Simulation summary

HISS predicts that an O vacancy near the interface of amorphous SiO2 on amorphous InGaZnO4 (model 2) (2.9 Å into the amorphous SiO2 from interface 1, at a site bonded to 2 Si) (remark: one site in one model; includes a wider rearrangement of the stack; the carrier is trapped on other atoms nearby; not converged with the cell's size; the same calculation in HSE06 missed its lab check) has a defect level (+2/0) above E$_V$ of a-InGaZnO$_4$ of 2.64 eV.